Simulation summary

low-density non-crystalline InGaZnO$_4$ (mass density 4.75 g/cm³), Ga atom (bonded to 4 O; 3.87 Å from the defect) at interstitial H (charge -1; as H on metal; nearest metals Ga at 1.7 Å, Zn at 1.7 Å, Zn at 3.4 Å, In at 3.6 Å and Zn at 3.6 Å); DFT (r2SCAN) (remark: such values missed their lab check; a learned potential made the glass; usually not the lowest form at this charge); C_Q (e²qQ/h) of ⁷¹Ga 28.4 MHz; asymmetry parameter of the nuclear quadrupole interaction 0.73